{"compound": "ScTiRu2", "space_group": "Fm-3m", "method": "DFT (PBEsol)", "formation energy [eV per atom]": -0.6}
{"compound": "BiGeSbO5", "space_group": "Cc", "method": "r2SCAN+rVV10", "formation energy [eV per atom]": -1.6}
{"compound": "IrPt3S8", "space_group": "No. 10", "method": "r2SCAN meta-GGA", "formation energy [eV per atom]": -0.4}
{"compound": "PtRhSe2", "space_group": "No. 160", "method": "rev-vdW-DF2", "formation energy [eV per atom]": -0.2}
{"compound": "Cr3Cs4Fe2Li3O16", "space_group": "No. 143", "method": "r2SCAN+U", "formation energy [eV per atom]": -1.9}
{"compound": "RhRu3Si4", "space_group": "No. 229", "method": "r2SCAN meta-GGA", "formation energy [eV per atom]": -0.6}
{"compound": "Cu2BeSiSe4", "space_group": "Pc", "method": "r2SCAN meta-GGA", "formation energy [eV per atom]": -0.5}
{"compound": "chalcopyrite-type Sb2SnZn", "method": "r2SCAN+rVV10", "formation energy [eV per atom]": -0.1}
{"compound": "K3Na3Ni4O8", "space_group": "No. 1", "method": "r2SCAN+U", "formation energy [eV per atom]": -1.3}
{"compound": "CO3Ru", "space_group": "No. 167", "method": "HSE06+D3", "formation energy [eV per atom]": -1.1}
{"compound": "Ga2Pd", "space_group": "No. 225", "method": "DFT-LDA", "formation energy [eV per atom]": -0.5}
{"compound": "Nb3O20V5", "space_group": "No. 1", "method": "r2SCAN+U", "formation energy [eV per atom]": -2.6}